DFT results

BeCd3Se2Te2 (space group Pmm2)
functional: vdW-DF3-opt2
cell volume per atom: 29 Å^3/atom

TaHfB4 (space group Immm)
functional: BEEF-vdW
cell volume per atom: 10 Å^3/atom